DFT results

HSE06 hybrid DFT gives Pd on Hf's site in monoclinic HfO2 in P21/c (charge -1, spin 1/2, about C1 symmetry, nucleus: O with 1 Pd at 1.97 Å and 2 Hf at 2.05 to 2.07 Å, 1.97 Å from the atom with the most spin) a ¹⁷O isotropic hyperfine coupling constant of -9.51 MHz, an anisotropic part b of the ¹⁷O hyperfine interaction (A∥ = a$_{iso}$ + 2b) of -3.32 MHz, a ¹⁷O C$_Q$ of -6.64 MHz, a nuclear quadrupole coupling asymmetry η of 0.42, a site spin magnetisation (Voronoi-cell integration) of 0.015 electrons and a N$_s$↑ − N$_s$↓ in the atom's PAW sphere of 0.001 electrons.

r2SCAN on HSE06 geometries gives C on O's site next to Zn on Al's site in alpha-Al2O3 in R-3c (charge +2, spin 1/2, about C1 symmetry, nucleus: O with 3 Al at 1.79 to 1.91 Å, 2.59 Å from the atom with the most spin) (remark: in a test radical the isotropic part was over 25% off the all-electron value) a ¹⁷O isotropic hyperfine coupling constant of -20.8 MHz and an anisotropic part b of the ¹⁷O hyperfine interaction (A∥ = a$_{iso}$ + 2b) of -7.72 MHz.

PBEsol on HSE06 geometries gives a complex of F on the O site and Ti on the Zr site in monoclinic zirconium(IV) oxide (charge -1, spin 1, on the O site with 3 Zr at a mean 2.09 Å, about C1 symmetry, nucleus: O with 3 Zr at 2.12 to 2.18 Å and 1 Ti at 2.27 Å, 2.27 Å from the atom with the most spin) a ¹⁷O isotropic hyperfine coupling constant of 1.43 MHz, an anisotropic part b of the ¹⁷O hyperfine interaction (A∥ = a$_{iso}$ + 2b) of 1.35 MHz and a site spin magnetisation (Voronoi-cell integration) of 0.040 electrons.

HSE06 hybrid DFT gives a complex of Fe on the Ga site and Zn on the Ga site in monoclinic gallium sesquioxide (charge -1, spin 5/2, on the Ga site with 4 O at a mean 1.84 Å and the Ga site with 6 O at a mean 2.00 Å, about C1 symmetry, nucleus: O with 3 Ga at 1.85 to 2.09 Å and 1 Fe at 2.15 Å, 2.15 Å from the atom with the most spin) a ¹⁷O isotropic hyperfine coupling constant of -9.31 MHz, an anisotropic part b of the ¹⁷O hyperfine interaction (A∥ = a$_{iso}$ + 2b) of -2.61 MHz, a ¹⁷O C$_Q$ of -2.69 MHz, a nuclear quadrupole coupling asymmetry η of 0.46, a site spin magnetisation (Voronoi-cell integration) of 0.066 electrons and a N$_s$↑ − N$_s$↓ in the atom's PAW sphere of 0.006 electrons.

HSE06 hybrid DFT gives F on O's site next to Ta on Hf's site in HfZrO4 in Pc (polar orthorhombic phase, Hf and Zr in alternate (001) planes, charge -1, spin 1/2, on the O site with 2 Hf and 2 Zr at a mean 2.19 Å, about C1 symmetry, nucleus: O with 2 Zr at 2.04 to 2.21 Å and 1 Hf at 2.11 Å, 3.56 Å from the atom with the most spin) (remark: this charge is never the stable one) a ¹⁷O isotropic hyperfine coupling constant of -9.04 MHz, an anisotropic part b of the ¹⁷O hyperfine interaction (A∥ = a$_{iso}$ + 2b) of -2.75 MHz, a ¹⁷O C$_Q$ of 1.35 MHz, a nuclear quadrupole coupling asymmetry η of 0.75, a site spin magnetisation (Voronoi-cell integration) of 0.036 electrons and a N$_s$↑ − N$_s$↓ in the atom's PAW sphere of 0.001 electrons.